{"formula": "Cu6Zn3Al", "sg": "P21/m", "xc": "r²SCAN", "ρλ along the worst axis [×10⁻¹⁶ Ω m²]": 9.24}